First-principles data

Ba4Sr6PdPt (C2/m) was studied in SOGGA (remark: doubtful: it includes the strain energy of another functional's geometry), where its mixing energy relative to Ba2Sr3Pd and Ba2Sr3Pt in the Immm structure equals -1.128 meV per atom.